[PBE] SrFe2As2 (I4/mmm), (101) surface, 11.3 Å film (remark: doubtful): average nearest-neighbor distance ⟨dNN⟩ = 2.485 Å, separation of the film's two opposite outermost atomic planes = 10.26 Å, minimum interatomic distance = 2.262 Å